Simulation summary

With B2GP-PLYP-D3(BJ)//ωB97X-D3(BJ), we obtain for the gas-phase dissociative ionization e⁻ + NbMe2 → NbMe⁺ + CH3 + 2 e⁻ (remark: not checked against measurements) a thermochemical onset at 0 K of 9.44 eV. Calculations on the band of the in-plane vibration of H bonded to three Cu (2 modes per cell) at the reacting site after the step EtSH → SEt* + H* (EtSH dissociates at a bond to H) on clean Cu(111) (0.9 nm² supercell) with r2SCAN+rVV10 (remark: such values missed their lab check in r2SCAN+rVV10; the product may have lower forms) yield a minimum harmonic wavenumber among the band's modes of 814 cm^-1 and a harmonic wave number of the uppermost mode in the band of 827 cm^-1.